Simulation summary

| formula | symmetry | functional | remark | ΔEf [eV per atom] |
|---|---|---|---|---|
| Se₃O₄ | Pmmm | SevenNet-l3i5 (machine-learned potential) | doubtful: it includes the strain energy of another functional's geometry | -0.1 |